Calculated properties

Within r²SCAN+rVV10, AsEt3 adsorbed on hydroxylated α-Al2O3(0001), with 15.3 bridging OH per nm² (non-dissociative adsorption, θ = 0.73 nm⁻²) is found to have a shortest nonbonded As···H distance between adsorbate As and surface H of 2.59 angstrom.

AsH3 on a Si(100)-(2×1) slab whose dimers each hold one OH and one H, with all OH on the same side of the row (non-dissociative adsorption, θ = 0.85 nm⁻²) was studied in r²SCAN+rVV10, where its shortest nonbonded As···H distance between adsorbate As and surface H equals 2.41 angstrom and its largest change in As–H bond distance upon adsorption equals -0.009 angstrom.

Within r²SCAN+rVV10, AsH3 adsorbed on TiN(111), with a full layer of NH in the places of the next N (coverage 1.08 per nm², intact) (remark: an idealized termination) is found to have a shortest nonbonded As···H distance between adsorbate As and surface H of 2.88 angstrom and a largest change in As–H bond distance upon adsorption of 0.003 angstrom.

AsH3 on amorphous SiO2 with 4.1 OH/nm² (non-dissociative adsorption, θ = 0.69 nm⁻²) was studied in r²SCAN+rVV10 (remark: one small patch, and a learned potential made the glass; the surface is metastable, as it has a lower form), where its shortest nonbonded As···H distance between adsorbate As and surface H equals 2.42 angstrom and its largest change in As–H bond distance upon adsorption equals -0.012 angstrom.